Computed values

[MACE-MPA-0+D3(BJ) (machine-learned potential)] Hf4ZrS5Se5 (#8): volume per atom = 22.9 Å3/atom
[PBEsol] MgBeSn2As4 (magnesium beryllium tin arsenide) (#82): volume per atom = 24.6 Å3/atom
[SOGGA11] BaSbAsP (#8): volume per atom = 29.0 Å3/atom
[r2SCAN] Pb4SnSe2Te3 (#8): volume per atom = 32.5 Å3/atom